Calculated properties

Task: estimate the PET-MAD-S 1.6 (machine-learned potential) result for Ge5Si9 in R3m (+0.5% equibiaxial strain in (10-10)).
Answer: volume 21.2 Å³/atom

Task: estimate the DFT-r2SCAN result for La4N3F3 in P2/m (-3% equibiaxial strain in (001)).
Answer: hole mass (harmonic mean over directions) 1.192 m_e, energy relative to the unstrained cell 11.69 meV/atom and mean in-plane stress, positive in tension -3.597 GPa

Q: What does DFT-r2SCAN give for NbRuIrCo in Pmmm?
A: The lattice constant a is 3.765 Å, the lattice constant b is 3.796 Å, the lattice constant c is 3.857 Å, the density is 13.41 g/cm³ and the mean distance to the nearest neighbour is 2.673 Å.

Q: What does DFT-PBEsol give for wolfram (W) in Im-3m?
A: The density of states within about 0.2 eV of the Fermi level is 0.468 states/eV per atom, the mean Fermi velocity is 8.217 10⁵ m/s, the shear modulus (Hill average) is 158.4 GPa, the Young's modulus (Hill average) is 408.7 GPa, the elastic constant C11 is 547.3 GPa and the elastic constant C12 is 212.3 GPa.
When it is measured, the shear modulus is 153 GPa (bcc), the Young's modulus is 400 GPa (bcc), the C11 is 522.4 GPa (bcc, 298 K) and the C12 is 198 GPa (cubic, single crystal, 293 K).